DFT results

formula  symmetry  functional  calculated smallest valence-to-conduction band separation at the same k-point [eV]
AgBa$_2$Bi  Fm$\bar{3}$m  hybrid DFT (HSE06)  0.76